When Ga(CH3)3 + CH3 → Ga(CH2)(CH3)2 + CH4 (abstraction, gas phase) is calculated with ωB97X-D3(BJ), the Hirshfeld charge on the Ga in the first product is 0.49 e, the C-H distance (new bond in the second product) is 1.10 Å, the C-H Mayer bond order (new bond in the second product) is 1.00 and the Hirshfeld charge on the C in the second product is -0.17 e.
When Ga(C2H5)3 + OH → Ga(C2H4)(C2H5)2 + H2O (abstraction, gas phase) is calculated with ωB97X-D3(BJ), the Hirshfeld charge on the Ga in the first product is 0.42 e, the O-H distance (new bond in the second product) is 0.96 Å, the O-H Mayer bond order (new bond in the second product) is 1.00 and the Hirshfeld charge on the O in the second product is -0.33 e.